DFT results

formula & symmetry & lab value & method & result \\
\hline
CdZn4SSe4 & R3m, #160 & - & DFT (PBE) & average electron effective mass 0.09 m₀ \\
CaB6 & Pm-3m, #221 & density = 2.45 g/cm³, a = 4.15 Å (CaB6 type (D21)) & DFT (PBEsol) & volumetric mass density 2.474 g cm⁻³; nearest-neighbor distance averaged over all atoms 1.860 Å; unit-cell edge length a 4.130 Å; Ca-site bond length averaged over the 24 nearest neighbours 3.036 Å \\